Calculated properties

crystal & space group & case & method & remark & result \\
\hline
rhombohedral Ni₃Hf & R-3m & - & PBEsol & - & atomic volume 12.4 Å³/atom \\
AuPd & - & (001)-oriented slab, approx. thickness: 12 Å, orientation: {111} (parent cubic basis), substitution: Ni for outermost Pd & WC & - & DOS near EF (about ±0.2 eV) 1.120 states/eV per atom; spin polarization P close to the Fermi level -62.55 %; largest single-site spin moment (m_max) 0.683 μB \\
Mg3SSeTe & Imm2 & (100) surface, 4.3 Å film & HSE06 & doubtful: the cells may differ in a second way, such as a distortion that only some of them made, so their differences needn't come from the stated change & valence band maximum below the vacuum level 6.05 eV \\
tetragonal MnNbN & I4₁md & (110) slab, 4.5 Å thin film & PET-OMat-S (machine-learned potential) & - & surface energy σ 1.72 J m-2 \\
monoclinic Sn₂Ge₃Si₃ & Cm & - & PET-OMat-S (machine-learned potential) & - & bulk modulus 55 GPa \\
trigonal MoTaS₂Se₂ & P3m1 & - & PBE+D3(BJ) & - & cell length a 3.291 Å; cell parameter along the c axis 12.35 Å \\
CuPt-ordered In₂AsSb & - & (11-20) slab, 8.8 Å thin film & PET-MAD-S 1.6 (machine-learned potential) & - & surface energy σ 0.48 J m-2 \\
triclinic Bi₄S₃Te₃ & P-1 & neutral Bi vacancy (site 1 of 2), 30 atoms per supercell & r2SCAN+D3(BJ)-ATM & - & total magnetic moment per cell 1 μB; largest single-site spin moment (m_max) 0.318 μB \\
tetragonal Al₄ZnPd & I422 & (100) slab, 9.3 Å thin film & WC & - & vacuum work function 3.91 eV \\
monoclinic Cu₄AgCo₂ & C2/m & (100) slab, 15.8 Å thin film & vdW-DF-C09 & doubtful: it includes the strain energy of another functional's geometry & surface energy σ 2.52 J m-2 \\
tetragonal Ga₂In₃As₅ & I-4m2 & - & LDA & - & computed bandgap 0.00 eV \\
orthorhombic VTiO₄ & Cmmm & (100) slab, 9.6 Å thin film & PBEsol & - & vacuum work function 5.74 eV \\
trigonal NbGe₂ & P3₂12 & neutral Nb antisite on the Ge site, 27-site supercell, μ_Nb at the Nb-rich limit & MS2 & doubtful: it includes the strain energy of another functional's geometry & energy of formation 0.80 eV \\
monoclinic Al₃GaN₄ & Cm & (010) slab, 4.7 Å thin film & HSE06@PBE & - & valence band maximum below the vacuum level 6.28 eV \\
Pb2SiGeO8 & Pm & - & AM05 & doubtful & directionally averaged hole effective mass (harmonic mean) 7.274 m_0 \\
tetragonal InScYN₃ & I4mm & - & HSE06 & - & computed direct band gap 1.755 eV \\